Computed values

According to DFT (PBEsol), a neutral Ni monovacancy in NiPd2Sc in P4/mmm (supercell size: 32 atoms) (remark: doubtful) has a total magnetization of the cell of 1.844 μB.